First-principles data

We ran PBEsol on Al substituting for Ga (site 3 of 3) in Sr2Ir3AgGa4 [C222] (1 in 12) and found that its ΔE_sub is -0.1 eV.
We ran r2SCAN on Y incorporated on the Sc sublattice (next to 5 Sb and 1 Te) in Sc4Sb3Te [Cmmm, No. 65] (1 in 16) and found that its ΔE_sub is -0.4 eV.
We ran LDA on Cl incorporated on the Se sublattice in Pb5SnS5Se [P3m1, No. 156] (1 in 4) (remark: doubtful) and found that its ΔE_sub is -0.6 eV.
When Se incorporated on the Te sublattice in V3Te (vanadium telluride) [Pm-3n, No. 223] (1 in 8) is calculated with r2SCAN, the ΔE_sub is -0.3 eV.